Computed values

crystal  symmetry  case  functional  remark  result
Rb2PdCl3I  Amm2  (110) surface, 6.2 Å film  WC  doubtful: it includes the strain energy of another functional's geometry  surface energy 0.14 J/m2
tetragonal Cs2RuO2Cl4 (100) surface  I4/mmm  t_film = 7.2 Å  HISS+SOC  -  electron affinity 4.36 eV